Calculated properties

- CuAl2-type FeGe₂, Zr incorporated on the Fe sublattice, 1 in every 8 substituted: HSE06 (remark: doubtful) net spin moment of the cell 14.03 μB